We ran r²SCAN on cubic scandium trialuminide (Al3Sc) (space group Pm-3m, no. 221) (L1₂ structure, shear on (001) along [100], all other stresses relaxed) (remark: past the first instability in r2SCAN) and found that its volume change (at 24.5% shear strain) is 5.5 %, its volume change (at 28% shear strain) is 6.6 % and its volume change (at 29.8% shear strain) is 7.0 %.
When tetragonal silicon(IV) oxide (SiO2) (space group P4_12_12, no. 92) (α-cristobalite structure, tension along [001] under uniaxial stress) is calculated with r²SCAN (remark: past the first instability in r2SCAN), the volume change (at 5% tensile strain) is 6.7 %, the volume change (at 7.5% tensile strain) is 10.2 %, the volume change (at 10% tensile strain) is 14.1 %, the volume change (at 12.5% tensile strain) is 18.0 %, the volume change (at 15% tensile strain) is 20.4 % and the volume change (at 15.6% tensile strain) is 20.5 %.
When orthorhombic titanium disilicide (TiSi2) (space group Cmcm, no. 63) (C49-type, a < c < b, tensile loading in the [010] direction, all other stress components zero) is calculated with r²SCAN, the volume change (at 1% tensile strain) is 0.7 %, the volume change (at 2.5% tensile strain) is 1.8 %, the volume change (at 5% tensile strain) is 3.5 %, the volume change (at 7.5% tensile strain) is 5.3 %, the volume change (at 10% tensile strain) is 7.0 % and the volume change (at 12.5% tensile strain) is 8.7 %.
When rhombohedral diantimony tritelluride (Sb2Te3) (space group R-3m, no. 166) (tetradymite structure, uniaxial tension along [0001], other stresses relaxed) is calculated with r2SCAN+rVV10, the volume change (at 12.5% tensile strain) is 10.2 % and the volume change (at 15% tensile strain) is 12.7 %.
When an ordered alloy with La substituting for 1 of 16 W atoms in wolfram (W) (space group Im-3m, no. 229) (W15La (Pm-3m), neutral cell, [100] uniaxial tension with lateral and shear stresses relaxed) is calculated with r²SCAN, the volume change (at 1% tensile strain) is 0.5 %, the volume change (at 2.5% tensile strain) is 1.2 %, the volume change (at 5% tensile strain) is 2.4 %, the volume change (at 7.5% tensile strain) is 3.4 %, the volume change (at 10% tensile strain) is 4.4 % and the volume change (at 12.5% tensile strain) is 5.1 %.
When tetragonal tantalum trialuminide (TaAl3) (space group I4/mmm, no. 139) (D0_22 structure, biaxial tension in (110) with ε₁₁ = ε₂₂, σ₃₃ = 0 along the plane normal) is calculated with r²SCAN (remark: past the first instability in r2SCAN), the volume change (at 14% biaxial strain) is 26.4 %, the volume change (at 16% biaxial strain) is 30.5 %, the volume change (at 18% biaxial strain) is 34.7 %, the volume change (at 20% biaxial strain) is 38.9 %, the volume change (at 22% biaxial strain) is 43.3 % and the volume change (at 24% biaxial strain) is 47.7 %.
When cubic platinum dialuminide (PtAl2) (space group Fm-3m, no. 225) (fluorite phase, under isotropic tensile stress) is calculated with r²SCAN (remark: past the first instability in r2SCAN), the volume change (at 12% mean linear strain) is 40.5 %, the volume change (at 14% mean linear strain) is 48.2 %, the volume change (at 16% mean linear strain) is 56.1 % and the volume change (at 18% mean linear strain) is 64.3 %.
When hexagonal carborundum (SiC) (space group P6_3mc, no. 186) (hexagonal wurtzite, shear plane (0001), shear direction [2-1-10], cell otherwise free to deform) is calculated with r²SCAN, the volume change (at 1.4% shear strain) is 0.0 %, the volume change (at 3.5% shear strain) is 0.0 %, the volume change (at 7% shear strain) is 0.0 %, the volume change (at 10.5% shear strain) is -0.1 %, the volume change (at 14% shear strain) is -0.2 % and the volume change (at 17.5% shear strain) is -0.4 %.
We ran r²SCAN on ZrO2 (space group P42/nmc) (tetragonal structure, in tension along [110], other stresses relaxed) and found that its volume change (at 1% tensile strain) is 0.6 % and its volume change (at 2.5% tensile strain) is 1.6 %.